We ran r2SCAN on P42/nmc tetragonal ZrO2, Sr on 3.12% of cation sites, compensating O vacancies on 1.56% of O sites (clamped to the polar phase's (111) plane at +2% biaxial strain, in its own lowest orientation, one quasi-random Zr31SrO63 cell) (remark: not checked against measurements; the tetragonal cell is distorted, and is tetragonal only on average) and found that its shortest lattice parameter of the pseudocubic cell is 5.147 angstrom, its pseudocubic lattice parameter bpc, with apc ≤ bpc ≤ cpc is 5.148 angstrom and its longest pseudocubic axis is 5.247 angstrom.
When the reaction H2* → 2 H* on Ni(111) is calculated with r2SCAN+rVV10//rev-vdW-DF2 (remark: the same calculation in rev-vdW-DF2 missed its lab check; it probably has a faster way to split), the reaction barrier measured from the adsorbed reactant is 0.07 eV and the transition-state energy referenced to the vapour-phase reactant is -0.28 eV.
When intergranular diffusion of chlorine along the Σ5(310)[001] symmetrical tilt boundary of bcc molybdenum is calculated with PBEsol (remark: the same calculation in r2SCAN missed its lab check), the excess energy of Cl on a substitutional site over the most favorable Cl configuration there is 0.00 eV and the ΔE of the Cl interstitial or interstitialcy vs. the most stable Cl configuration there is 0.07 eV.
We ran PBEsol on vacancy-compensated Y-doped Pca2₁ ZrO2, Y on 6.25% of cation sites and vacancies on 1.56% of O sites ((111) film at 0% biaxial strain, one quasi-random Zr30Y2O63 cell, uniform polarization reversal through the tetragonal structure) (remark: not checked against measurements) and found that its switching barrier Eb is 31.7 meV per formula unit, its relative energy of the reversed state (initial state = 0, dopants not redistributed) is 13.0 meV per formula unit and its Psp (half the switching charge along c) is 48.8 μC cm⁻².
We ran binary-encounter-Bethe (BEB) theory on Hartree-Fock orbitals with an ωB97M-V threshold on gaseous Ta(NtBu)(NMe2) (name: (tert-butylimido)(dimethylamido)tantalum) (remark: not checked against measurements; Hartree-Fock's electronic state may differ from DFT's) and found that its Maxwellian electron-impact ionization rate coefficient at Te = 2 eV is 2.4e-15 m³/s, its Maxwellian electron-impact ionization rate coefficient at Te = 3 eV is 1.1e-14 m³/s, its Maxwellian electron-impact ionization rate coefficient at Te = 5 eV is 4.8e-14 m³/s and its Maxwellian electron-impact ionization rate coefficient at Te = 10 eV is 2e-13 m³/s.
We ran rev-vdW-DF2 on the cyclo-CCH2CH2CHCHCHCH2CH adsorption structure on Rh(211) (remark: this method missed its lab check) and found that its ΔE_form (ref. CH4(g) and H2(g)) is 6.05 eV.
When B trapped at a vacancy in Ru in P63/mmc (B next to 8 Ru) is calculated with PBEsol on rescaled r2SCAN geometries (remark: not checked against measurements), the ZPE-uncorrected E_bind(B_i–vacancy) with attraction taken as positive is 2.07 eV and the trapping energy of interstitial boron at the vacancy (positive if trapping is favourable, including r2SCAN zero-point energy) is 2.16 eV.
When Mg-doped monoclinic Hf0.5Zr0.5O2 (P21/c) with Mg on 6.25% of cation sites and charge-compensating vacancies on 3.12% of O sites (clamped to the polar phase's (001) plane at 0% biaxial strain, in its own lowest orientation, one quasi-random Hf15Zr15Mg2O62 cell) is calculated with LDA (remark: not checked against measurements), the average low-frequency dielectric constant at constant strain is 17.5, the out-of-plane static permittivity at fixed strain, long axis along the film normal and twofold axis in plane is 15.1, the average high-frequency dielectric constant ε∞ is 4.99, the smallest principal component of the clamped static dielectric tensor is 15.1, the intermediate principal static dielectric constant at constant strain is 18.7 and the largest principal low-frequency dielectric constant, clamped (fixed strain) is 18.9.
When a vacancy of O in wurtzite ZnO in P63mc (net spin 1 μB at charge +1 and 0 μB at charge 0) is calculated with HISS (remark: one charge is never the lowest (negative U); such barriers missed their lab check, and real ones can be far lower), the electron capture barrier from Marcus theory (initial charge state +1) is 0.00 eV, the Eb,p (classical, CC diagram, q = 0 before capture) is 0.14 eV and the Marcus barrier for valence-band hole capture by the 0 charge state is 0.12 eV.
We ran B2GP-PLYP-D3(BJ)//ωB97X-D3(BJ) on the gas-phase dissociative electron attachment e⁻ + GaMe2(CF3) → GaMe2 + CF3⁻ (remark: not checked against measurements) and found that its thermochemical threshold Eth(0 K) is 1.60 eV.
We ran ωB97X-D3(BJ) on gaseous MoHCl3⁻ (quartet, anion of: trichlorohydridomolybdenum) and found that its ZPE correction is 0.247 eV, its min. harmonic vib. freq. is 26 cm⁻¹ and its max. harmonic vib. freq. is 1928 cm⁻¹.
When gaseous TeCl(SH) (name: chloro(sulfanyl)tellurium) is calculated with ωB97M-V//ωB97X-D3(BJ), the change in cation energy upon geometry optimization from the neutral structure is -0.20 eV and the energy of the optimised anion relative to the vertically formed anion is -1.37 eV.
We ran r2SCAN ΔSCF on r2SCAN+rVV10 geometries on a C atom (in C11H22HfN3; bonded to H and 2 C, and to Ru of the surface; one of 2 alike) of reacted HfCp(NMe2)3 (split into C11H22HfN3 (on Al and Ru) and H (on Ru)) on clean (110) surface of RuAl (coverage 1.00 per nm²) (remark: its lab check passed, but had no case like this; other products may be lower) and found that its C 1s core-electron binding energy (CEBE) from EF on a scale anchored to one measured line is 283.95 eV.
When the band of the O-H stretch of weakly hydrogen-bonded OH bonded to Si (one mode per cell) at the reacting site before the step O-H* + Hf(MeCp)2Me(OMe) → O-Hf(MeCp)2(OMe)* + CH4 on α-cristobalite SiO2(101) surface with 4.9 single silanol groups per nm² (1.6 nm² cell) is calculated with PBEsol (remark: not checked against measurements), the IR intensity per cell with the field normal to the surface is 15 km/mol.
When individual Sn atom on a free-standing graphene membrane with one C vacancy, its 3 undercoordinated neighbours replaced by N (at the transition state for passing through) is calculated with r2SCAN+rVV10, the magnitude of z relative to the sheet midplane is 0.17 angstrom, the net Bader charge of Sn is 1.83 e, the Hirshfeld-partitioned spin magnetization on Sn is 0.04 μ_B, the net magnetic moment (spin) is 1 μ_B, the minimum Sn–C separation is 2.00 angstrom and the minimum Sn–N separation is 2.01 angstrom.
We ran r2SCAN + Boltzmann transport with a constant mean free path on pentaniobium trisilicide in I4/mcm (r2SCAN structure) (remark: this method missed its lab check) and found that its normal Hall coefficient at 295 K (low field along a, negative for n-type conduction) is -4.72 ×10⁻¹⁰ m³/C, its weak-field ordinary Hall constant at 295 K for a c-axis field (positive if hole-like) is -6.00 ×10⁻¹⁰ m³/C and its orientationally averaged weak-field ordinary Hall coefficient at 295 K is -5.15 ×10⁻¹⁰ m³/C.
When the gas-phase reaction cyclo[CH2CH2CH2CH2CH2CH2CHCH] → cyclo[CH2CH2CH2CHCHCH2CHCH] + H2 is calculated with CCSD(T)//PBE0-D3(BJ) (remark: not checked against measurements), the enthalpy change for the reaction at 298 K is 106.9 kJ mol⁻¹.
We ran r2SCAN on amorphous indium gallium zinc oxide (In:Ga:Zn = 2:1:2 in atomic ratio) with interstitial fluorine (at a site where it rests at charge -1 as a fluoride ion, with F bonded to In at 2.14 Å, In at 2.19 Å, Fermi level at the conduction band minimum, against ½F2) (remark: a learned potential made the glass; not checked against measurements; one site in one model) and found that its charged-state formation energy (q = -1) is -3.25 eV.
When an O atom (neighbours Ga at 1.86 Å (which has 4 O), Ga at 1.98 Å (4 O), Zn at 2.06 Å (4 O), Zn at 2.08 Å (4 O); 3.01 Å from the defect) at an O vacancy (charge 0; the missing O was bonded to 2 Ga and 1 Zn; nearest metals Ga at 1.3 Å, Ga at 1.7 Å, Zn at 2.3 Å, Ga at 3.1 Å and Zn at 3.1 Å) in amorphous In-Ga-Zn oxide (In:Ga:Zn = 1:3:6) is calculated with r2SCAN (remark: not checked against measurements; a learned potential made the glass; with the core hole its sign may differ), the O 1s binding energy shift in the initial-state approximation, relative to the O mean in the pristine film is 1.22 eV and the O 1s BE shift (initial state only, same atom, defective minus pristine) is 0.29 eV.
We ran scalar-relativistic PBE0 on the isolated neutral Na–Te diatomic system (lowest electronic state found, relative to the separate atoms) (remark: not checked against measurements) and found that its pair interaction energy at an interatomic distance of 0.25 Å is 6285.8 eV, its pair interaction energy at an interatomic distance of 0.3 Å is 4171.4 eV, its pair interaction energy at an interatomic distance of 0.35 Å is 2911.7 eV, its pair interaction energy at an interatomic distance of 0.45 Å is 1494.3 eV, its pair interaction energy at an interatomic distance of 0.5 Å is 1100.6 eV and its pair interaction energy at an interatomic distance of 0.6 Å is 637.2 eV.
We ran ωB97X-D3(BJ) on gaseous GaCl3(thf)⁻ (doublet, in loosely held pieces, anion of: trichloro(tetrahydrofuran)gallium) and found that its Hirshfeld charge on Ga is 0.17 e, its Hirshfeld charge q(Cl) per atom is -0.35 e, its Hirshfeld spin population ρ_spin(Ga) is 0.69 and its per-atom Cl Hirshfeld spin population is 0.10.
When O_i near the a-HfO2/a-InGaZn4O7 interface (7.1 Å into the amorphous InGaZn4O7 from interface 1, bonded to 1 In + 1 O + 1 Zn at charge 0, bonded to 1 Ga + 1 In + 1 Zn at charge -2) is calculated with TASK (remark: one site in one model; shallow levels aren't counted; the defect moves or rebonds away from this site), the stable charge state at the a-InGaZn4O7 VBM is 0.00 e and the equilibrium charge state at EF = EC in a-InGaZn4O7 is -2 e.
We ran scalar-relativistic MP2 on the isolated neutral Nb–La diatomic system (lowest electronic state found, spin-unrestricted) (remark: unlike r2SCAN's) and found that its excess of α over β electrons at an interatomic distance of 1.2 Å is 0.00, its excess of α over β electrons at an interatomic distance of 1.4 Å is 2, its excess of α over β electrons at an interatomic distance of 1.5 Å is 2, its excess of α over β electrons at an interatomic distance of 1.6 Å is 2 and its excess of α over β electrons at an interatomic distance of 1.8 Å is 2.
When an O atom (neighbours Ga at 1.83 Å (which has 4 O), Zn at 1.88 Å (3 O), Zn at 1.90 Å (3 O); 3.28 Å from the defect) at an O vacancy (charge 0; the missing O was bonded to 1 In and 2 Zn; nearest metals In at 1.7 Å, Zn at 1.7 Å, Zn at 2.9 Å, Ga at 3.1 Å and Ga at 3.3 Å) in a-InGaZnO4 at a low density of 5.24 g/cm³ is calculated with HSE06 ΔSCF on r2SCAN geometries (remark: not checked against measurements; a learned potential made the glass), the O 1s core-level binding energy shift relative to the O average in the defect-free film is 0.87 eV.